DFT results

Formula, Case, Functional, Remark, Result
Si(100)-(2×1) surface with every surface dimer terminated by one H per atom, "etch step (*Si)2(*SiH)SiH + Br2(g) → (*Si)2SiHBr + *SiHBr (Br2 breaking the Si-Si dimer bond), periodic surface cell, 1.18 nm² in area", rev-vdW-DF2//r2SCAN+rVV10, not checked against measurements, "adsorption energy E_ads prior to reaction, with negative values for exothermic adsorption -0.39 eV; reaction energy ΔEr from the isolated reactants to the product -2.44 eV"
a-SiO2 with a surface fluorine concentration of 4.1 at./nm², "etch step (*O)2SiF2 + HF(g) → (*O)SiF3 + *OH (HF breaking the Si-O back bond), fourfold-coordinated Si, initially 1.56/1.58 Å from its F neighbors and 1.60/1.61 Å from its O neighbors, 1.61 Å bond dissociates, 1.45 nm² simulation cell", HSE06-D3(BJ)//r2SCAN+rVV10 with a CCSD(T) cluster correction, "not checked against measurements; one patch of a glass that a learned potential made; one site of one small amorphous model; the surface is metastable, as it has a lower form", adsorption energy ΔE_ads of the unreacted species (more negative = more strongly bound) -0.21 eV; energy of the product state with respect to the non-interacting reactants -0.31 eV
"Si0.5Ge0.5(100)-(2×1), with one Cl on each dimer atom", "etch step (*Ge)2GeCl2 + HCl(g) → (*Ge)GeCl3 + *GeH (HCl breaking the Ge-Ge back bond; once the site has reacted with 1 Cl2), at a site where one Ge atom starts bonded to Cl at 2.14, Cl at 2.25, Ge at 2.43, Ge at 2.53 Å, 1.22 nm² cell", HSE06-D3(BJ)//r2SCAN+rVV10 with a CCSD(T) cluster correction, not checked against measurements; includes the strain of a crowded layer; one random arrangement of the alloy, "adsorption energy E_ads prior to reaction, with negative values for exothermic adsorption -0.24 eV; reaction energy ΔEr from the isolated reactants to the product -0.67 eV"